PdAl$_{5}$ [#140], neutral interstitial N, supercell size: 48 atoms / MN15-L / density of states within about 0.4 eV of the Fermi level 0.246 states/eV per atom
La$_{3}$Co$_{3}$Ni$_{3}$As$_{5}$P [#1], middle pair / DFT-PBEsol / density of states within about 0.4 eV of the Fermi level 0.609 states/eV per atom
Zr10AlSnSb4 [I422] / DFT (LDA) (remark: doubtful: it includes the strain energy of another functional's geometry) / formation energy -0.73 eV/atom
Ti$_{2}$Ir$_{2}$In [#127], neutral Ti-on-In antisite, pure-element reservoirs, 30-atom supercell / r2SCAN+SOC (remark: doubtful: it includes the strain energy of another functional's geometry) / formation energy -0.06 eV
(001) BiTeS surface [#12], thickness t = 5.6 Å / DFT-HSE06 / theoretical band gap 1.50 eV
(11-20) InAl$_{3}$P$_{2}$Sb$_{2}$ surface [#156], thickness t = 10.4 Å / DFT-PBEsol / electron affinity 4.04 eV
Pt$_{3}$CuAl$_{6}$ [#156] / DFT-HSE06 / density of states within about 0.4 eV of the Fermi level 0.154 states/eV per atom
Sc5C [R-3m] / r2SCAN+D3(BJ) / density of states within about 0.2 eV of the Fermi level 1.379 states/eV per atom